formula & system & functional & remark & polarization P from ionic displacements and formal charges [μC/cm2] \\
\hline
anatase TiO2 co-doped with 1 P on Ti and 1 N on O sites per 16 formula units & lowest-energy configuration found, zero stress, space group P1, axes of the ideal anatase cell with a ≤ b & DFT (LDA) & not checked against measurements; the cell is polar, so this may be a frozen ferroelectric's response; includes local shifts around the defects & 10.3 \\